DFT results

Within r2SCAN+rVV10, HgBF4 (space group C2/m) is found to have a heat of formation of -2.6 eV per atom.
Within DFT-r2SCAN, TbCu2Si2 (space group I4/mmm) is found to have a heat of formation of -0.6 eV per atom.
Within r2SCAN+U, Na2FeSn(PO4)3 (space group C2) is found to have a heat of formation of -2.4 eV per atom.
MnNpO4(OH)2 (space group P-1) was studied in DFT-r2SCAN, where its heat of formation equals -2.0 eV per atom.
Within r2SCAN+rVV10, RbTlCuBr4 (space group P-1) is found to have a heat of formation of -1.0 eV per atom.
Ca2Ir (space group I4/mcm) was studied in DFT-r2SCAN, where its heat of formation equals -0.3 eV per atom.
ZrRhPdGa (space group F-43m) was studied in DFT-r2SCAN, where its heat of formation equals -0.8 eV per atom.
NbFe2Pd9 (space group P4/mmm) was studied in DFT-r2SCAN, where its heat of formation equals -0.3 eV per atom.
Within r2SCAN+rVV10, sulfuric acid monohydrate (space group P2_1/c) is found to have a heat of formation of -1.2 eV per atom.
NaSrP3O9 (space group P-1) was studied in DFT-r2SCAN, where its heat of formation equals -2.6 eV per atom.
Within r2SCAN+rVV10, Sr2AgUS5 (space group Cmc21) is found to have a heat of formation of -1.7 eV per atom.
Cr2Pd6Pt (space group Fmmm) was studied in DFT-r2SCAN, where its heat of formation equals -0.2 eV per atom.
La5Pb3Sb (space group P63/mcm) was studied in DFT-r2SCAN, where its heat of formation equals -0.9 eV per atom.
Within DFT-r2SCAN, Ba2BiO4 (space group C2) is found to have a heat of formation of -2.2 eV per atom.
Within DFT-r2SCAN, Sc5Ru6Sn (space group Cmmm) is found to have a heat of formation of -0.5 eV per atom.
Within r2SCAN+rVV10, ZrSnSe4 (space group Pmn2_1) is found to have a heat of formation of -0.9 eV per atom.